Calculations on ZrTiO4 in C2/m with r²SCAN yield an electron effective mass of 3.30 m_e.
Calculations on Ni3Sn in P63/mmc with r²SCAN yield a plasma frequency of 4.10 eV, a rms Fermi velocity of 3.93 ×10⁵ m/s, a resistivity times mean free path of 12.8 ×10⁻¹⁶ Ω m², a lowest plasma frequency of 3.37 eV, a highest plasma frequency of 5.25 eV and a resistivity times mean free path along best axis of 7.57 ×10⁻¹⁶ Ω m².
Calculations on Sn$_{3}$Se$_{3}$S in #63 with r2SCAN+rVV10 yield a mean Bader basin volume (Sn) of 20.5 Å³, a mean Bader basin volume (Se) of 30.2 Å³ and a mean Bader basin volume (S) of 33.1 Å³.
Calculations on TaCuGe in Pnma with r²SCAN yield a reflectance (450 nm) of 47 %, a reflectance (550 nm) of 50 %, a reflectance (633 nm) of 49 % and a reflectance (650 nm) of 49 %.
With r²SCAN, we obtain for the Mössbauer hyperfine parameters of 121Sb in Na$_{3}$Sb(BO$_{3}$)(PO$_{4}$) in #11 an isomer shift against InSb (Sb) of -6.02 mm/s, a quadrupole coupling (Sb) of 16.18 mm/s, a field gradient Vzz (Sb) of -36.9 ×10²¹ V/m² and a field gradient's asymmetry (Sb) of 0.16.
Calculations on Nb$_{2}$IrGa in #47 with r²SCAN yield an elastic constant (C44) of 127 GPa, an elastic constant (C55) of 32.1 GPa and an elastic constant (C66) of 146 GPa.
Calculations on Mg$_{14}$NiCrO$_{16}$ in #123 with r2SCAN+U yield a site moments (Ni) of 1.44 μB and a site moments (Cr) of 2.99 μB.
Calculations on KIrO$_{3}$ in #201 with r²SCAN yield a mean Bader charge (K) of 0.87 e, a mean Bader charge (Ir) of 2.05 e and a mean Bader charge (O) of -0.97 e.